amorphous InGaZnO4 (cooled at 270 K/ps), O atom (bonded to 1 In, 1 Ga and 1 Zn; to 2 In, 1 Ga and 1 Zn without the defect; 2.33 Å from the defect) at an O vacancy holding two H (charge +2; as one H on metal and a hydroxyl; the missing O was bonded to 2 In and 2 Zn; nearest metals Zn at 1.7 Å, Zn at 1.9 Å, In at 2.9 Å, In at 3.4 Å and Ga at 3.5 Å) / r²SCAN (remark: such values missed their lab check; a learned potential made the glass; includes a lasting rearrangement of the glass) / ¹⁷O quadrupole coupling constant (C_Q) 3.99 MHz / quadrupolar asymmetry 0.52